Computed values

Compound  Case  Theory  Remark  Result
reaction CH3OH* → CH3* + OH* on Ru(0001) precovered with 1.3 dmpd per nm²  1.59 nm² cell, dmpd: 2,4-dimethylpentadienyl  rev-vdW-DF2  this method missed its lab check on clean surfaces' barriers; a structure isn't fully relaxed  activation barrier from the adsorbed reactant 1.61 eV; reverse activation barrier from the separately adsorbed products 2.41 eV; energy of the transition state relative to the gas-phase reactant 0.98 eV
reaction Ir(CH2CHCHCH2)(Cp)* → Ir(cyclo[CCHCHCHCH])(CH2CHCHCH2)* + H* on Ir(211) precovered with 7.7 NH per nm²  surface cell area 1.82 nm²  rev-vdW-DF2  this method missed its lab check on clean surfaces' barriers  activation barrier from the adsorbed reactant 1.18 eV; energy of the transition state less that on the clean surface, both relative to the gas 3.38 eV
decomposition of NH₃* to NH₂* + H* over Al/Ni-terminated NiAl(110) in the presence of coadsorbed NH (6.4 nm⁻²)  surface cell area 0.94 nm²  r2SCAN+rVV10//rev-vdW-DF2  the same calculation in rev-vdW-DF2 missed its lab check on clean surfaces' barriers; the surface itself rearranges  activation barrier from the adsorbed reactant 0.94 eV
acetylacetonate complex Rh(acac)(CO)₂* splitting into Rh(acac)(CO)* and CO* on Rh(211) precovered to 11.2 H per nm²  1.78 nm² cell, acac: acetylacetonate  RPBE//rev-vdW-DF2  -  activation barrier from the adsorbed reactant 0.12 eV; energy of the transition state relative to the gas-phase reactant -0.23 eV; energy of the transition state less that on the clean surface, both relative to the gas 1.38 eV
reaction Cu(P(CH3)3)(Cp)* → Cu(P(CH3)3)* + (Cp)* on Al-terminated θ-CuAl2(001) precovered with 3.3 (Cp) per nm²  surface cell area 1.83 nm²  rev-vdW-DF2  this method missed its lab check on clean surfaces' barriers; the barrier may be far too high, as the path may not begin at the reactant's lowest pose; the surface itself rearranges; the layer rearranges into a higher form than its reference, and a lower one may exist; the search may have missed a lower arrangement of the layer  activation barrier from the adsorbed reactant 0.49 eV
AlH(CH₃)₂F(ads) → AlH(CH₃)F(ads) + CH₃(ads) on mixed-terminated (Al/Ru) RuAl(110)  -  rev-vdW-DF2  this method missed its lab check  activation barrier from the adsorbed reactant 0.22 eV
bond-breaking step CHCHCH* → C₂H₂* + CH* on C54-TiSi₂(131) (a < b < c) terminated in Si/Ti  -  r2SCAN+rVV10//rev-vdW-DF2  the same calculation in rev-vdW-DF2 missed its lab check; a much lower path may exist  activation barrier from the adsorbed reactant 1.32 eV
MoO₂I₂(ads) → MoO₂I(ads) + I(ads) on Mo(110) at a CO precoverage of 10.7 nm⁻²  surface cell area 1.12 nm²  RPBE//rev-vdW-DF2  the layer rearranges into a higher form than its reference, and a lower one may exist; the barrier may be too high, as the path starts above the reactants' lowest state; the saddle has no imaginary mode on a rigid slab; the reactant is unbound in this method, so this means little  activation barrier from the adsorbed reactant 1.25 eV
the reaction HfNI2* → HfNI* + I* on Hf/N-terminated HfN(100)  -  RPBE//rev-vdW-DF2  -  activation barrier from the adsorbed reactant 0.73 eV
reaction Mo(PF₃)₆* → Mo(PF₃)₅* + PF₃* on Si-terminated tetragonal MoSi₂(112) precovered with 3.6 I per nm²  surface cell area 1.65 nm²  optB88-vdW//rev-vdW-DF2  the same calculation in rev-vdW-DF2 missed its lab check on clean surfaces' barriers; the surface itself rearranges; only an estimate, as no saddle converged  activation barrier from the adsorbed reactant 2.79 eV; energy of the transition state relative to the gas-phase reactant 1.87 eV; energy of the transition state less that on the clean surface, both relative to the gas 1.36 eV